Computed values

monoclinic CoCr6Nb2NiZr2 in #10 by PBEsol → volume 13.7 Å³/atom